Simulation summary

crystal	system	theory	remark	result
N-adsorbed W(110) (θ = 4.7 N/nm², initially adsorbate-free surface)	reaction NH3(g) → N(surface) + 3/2 H2(g), 0.85 nm² cell	rev-vdW-DF2//r2SCAN+rVV10	r2SCAN+rVV10 missed its lab check	mean energy of reaction for building up this coverage from zero -1.14 eV
Cl-adsorbed Rh(100) (θ = 0.9 Cl/nm², initially adsorbate-free surface)	reaction HCl(g) → Cl(surface) + 1/2 H2(g), 1.15 nm² cell	RPBE//r2SCAN+rVV10	r2SCAN+rVV10 missed its lab check	mean energy of reaction for building up this coverage from zero -0.94 eV
initially bare GaAs(110), after adsorbing 1.5 F per nm²	reaction F(g) → F(surface), 1.35 nm² cell	HSE06//r2SCAN+rVV10	r2SCAN+rVV10 missed its lab check on metals; a rebuilt layer, which a real surface needn't reach	mean energy of reaction for building up this coverage from zero -3.85 eV
initially bare Ge(100), with buckled dimers (p(2×2)), after adsorbing 9.4 S per nm²	reaction S(g) → S(surface), 1.28 nm² cell	HSE06//r2SCAN+rVV10	r2SCAN+rVV10 missed its lab check on metals; a rebuilt layer, which a real surface needn't reach	mean energy of reaction for building up this coverage from zero -3.85 eV
initially bare Pd(100), after adsorbing 19.8 Cl per nm²	reaction 1/2 Cl2(g) → Cl(surface), 1.21 nm² cell	rev-vdW-DF2//r2SCAN+rVV10	r2SCAN+rVV10 missed its lab check; a rebuilt layer, which a real surface needn't reach; its electronic state is in doubt; r2SCAN+rVV10's magnetism here may be an artefact	mean energy of reaction for building up this coverage from zero -1.10 eV; mean differential reaction energy over the coverage step from 13.2 per nm² to this coverage -0.81 eV
initially pristine α-quartz SiO2(0001) siloxane surface in which 1.4 oxygen atoms per nm² have each been exchanged for 2 Cl	reaction O(surface) + 2 HCl(g) → 2 Cl(surface) + H2O(g), 1.44 nm² cell	r2SCAN+rVV10	not checked against measurements; a rebuilt layer, which a real surface needn't reach	mean energy of reaction for building up this coverage from zero 0.11 eV; mean differential reaction energy over the coverage step from 0.7 per nm² to this coverage 0.14 eV
initially unpassivated HfN(100) with fluorine adsorbed to an areal density of 1.2 atoms/nm²	reaction HF(g) → F(surface) + 1/2 H2(g), 0.81 nm² cell	rev-vdW-DF2//r2SCAN+rVV10	not checked against measurements	mean energy of reaction for building up this coverage from zero -2.45 eV
initially bare Nb(110), after adsorbing 13.0 Br per nm²	reaction Br(g) → Br(surface), 0.92 nm² cell	r2SCAN+rVV10	this method missed its lab check; a rebuilt layer, which a real surface needn't reach	mean energy of reaction for building up this coverage from zero -3.62 eV
clean CoSi2(111) (Si-Co-Si trilayer at the surface) after uptake of 0.9 S/nm²	reaction H2S(g) → S(surface) + H2(g), 1.10 nm² cell	r2SCAN+rVV10	not checked against measurements	mean energy of reaction for building up this coverage from zero -1.21 eV
O-adsorbed Ag(111) (θ = 13.9 O/nm², initially adsorbate-free surface)	reaction 1/2 O2(g) → O(surface), 0.86 nm² cell	rev-vdW-DF2//r2SCAN+rVV10	r2SCAN+rVV10 missed its lab check; a rebuilt layer, which a real surface needn't reach	mean energy of reaction for building up this coverage from zero -0.41 eV; mean differential reaction energy over the coverage step from 10.4 per nm² to this coverage -0.31 eV
GaN(10-10), with one OH on each top Ga and one H on each top N, after replacing 2.0 OH per nm² by Cl	reaction OH(surface) + HCl(g) → Cl(surface) + H2O(g), 0.99 nm² cell	r2SCAN+rVV10	not checked against measurements	mean energy of reaction for building up this coverage from zero -0.55 eV; mean differential reaction energy over the coverage step from 1.0 per nm² to this coverage -0.53 eV
initially clean amorphous Al2O3 with 2.7 O atoms per nm² replaced by S	reaction O(surface) + H2S(g) → S(surface) + H2O(g), 1.11 nm² cell	RPBE//r2SCAN+rVV10	not checked against measurements; a rebuilt layer, which a real surface needn't reach; one patch of a glass that a learned potential made	mean energy of reaction for building up this coverage from zero 0.12 eV; mean differential reaction energy over the coverage step from 0.9 per nm² to this coverage 0.08 eV